{"compound": "barium yttrium iron oxide (Ba2YFe3O8)", "space_group": "P4/mmm, no. 123", "system": "fluorine at the oxygen position (site 3 of 3), dopant: F, 12.5%", "method": "r²SCAN", "remark": "not the ground state", "a [Å]": 3.921, "c lattice constant [Å]": 12.26, "mean dopant–neighbour distance over the 2 closest atoms [Å]": 2.071, "atomic volume change ΔΩ/Ω_0 [%]": 3.326}
{"compound": "SrYAgSe3", "space_group": "C2/m", "system": "neutral Ar interstitial, 36-atom cell", "method": "N12-SX", "calculated largest energy gap near the Fermi level [eV]": 1.591, "calculated E_gap (HOMO-LUMO) [eV]": 1.591}
{"compound": "hafnium nitride (Hf6N5)", "space_group": "C2/m, no. 12", "system": "(110) surface, 4.6 Å slab", "method": "r²SCAN", "E_surf [J m-2]": 2.3}
{"compound": "Ga3BP4", "space_group": "P-4m2, no. 115", "system": "mercury at the gallium position (site 2 of 2), site fraction 1/12", "method": "DD-r²SCANH", "remark": "doubtful", "calculated largest energy gap near the Fermi level [eV]": 0.553, "net μ_spin per cell [μB]": 1}
{"compound": "lead manganese chloride (PbMn2Cl6)", "space_group": "P-31m, no. 162", "system": "(11-20) surface, 6.4 Å slab", "method": "r²SCAN", "electron affinity χ [eV]": 3.5}
{"compound": "yttrium gallium germanide (YGaGe)", "space_group": "P3m1, no. 156", "method": "OFR2", "electronic DOS in a window of about ±0.2 eV centered on the Fermi energy [states/eV per atom]": 0.158, "mean Fermi velocity ⟨v_F⟩ [10⁵ m/s]": 5.155}
{"compound": "hafnium platinum selenide (Hf3Pt2Se10)", "space_group": "C2/m, no. 12", "method": "rVV10", "calculated E_gap (HOMO-LUMO) [eV]": 0.191}
{"compound": "SrNi2Si2", "space_group": "I4/mmm", "method": "LDA", "remark": "doubtful: it includes the strain energy of another functional's geometry", "E_f [eV atom⁻¹]": -0.6}
{"compound": "lanthanum silver silicide (La2AgSi)", "space_group": "P2_1/m, no. 11", "system": "(010) surface, 8.8 Å slab", "method": "HSE06", "work function Φ [eV]": 2.8}
{"compound": "titanium tantalum niobium nitride (Ti2TaNbN4)", "space_group": "I4/mmm, no. 139", "method": "HSE06", "remark": "doubtful: it includes the strain energy of another functional's geometry", "E_f [eV atom⁻¹]": -1.4}
{"compound": "hafnium cobalt boride (Hf2Co6B)", "system": "(111)-oriented slab, ~9 Å thick, indexed on the ordered crystal's axes", "method": "PBEsol+DMFT", "largest long-lived d-shell local moment in the paramagnetic state [μB]": 0.427, "maximum short-time (τ = 0) d-shell moment [μB]": 1.466, "quasiparticle mass renormalization": 1.692}
{"compound": "Ta2NbIn2S6", "space_group": "C2", "system": "Te substituting for S, 1 in 18", "method": "HSE06", "remark": "doubtful: it includes the strain energy of another functional's geometry", "energy of substitution [eV]": 1.2}
{"compound": "calcium niobium nickel arsenide (Ca2NbNi3As4)", "space_group": "P-4m2, no. 115", "system": "neutral missing arsenic atom (site 3 of 3), 30-atom cell, μ_i = μ_i(pure element)", "method": "HSE06", "remark": "doubtful: it includes the strain energy of another functional's geometry", "defect formation enthalpy ΔH_f [eV]": 4.4}
{"compound": "cesium molybdenum fluoride (Cs2MoF6)", "space_group": "P-3m1, no. 164", "system": "barium at the cesium position, site fraction 1/6", "method": "rVV10", "remark": "doubtful: the cell's symmetry or starting geometry may have kept it from a lower structure", "largest single-site spin moment (m_max) [μB]": 1.940}
{"compound": "MgLa2CBi", "space_group": "P4/mmm, no. 123", "system": "neutral carbon on the bismuth site, 40-atom supercell", "method": "r²SCAN", "mean radial shift ⟨Δr⟩ of the defect's first neighbours (negative if inward) [Å]": -0.151, "largest host-atom relaxation distance [Å]": 0.342}
{"compound": "copper bismuth oxide (Cu6BiO8)", "space_group": "Fm-3m, no. 225", "system": "neutral copper self-interstitial, 30-atom supercell", "method": "r²SCAN+D3(BJ)", "electronic DOS in a window of about ±0.4 eV centered on the Fermi energy [states/eV per atom]": 0.573}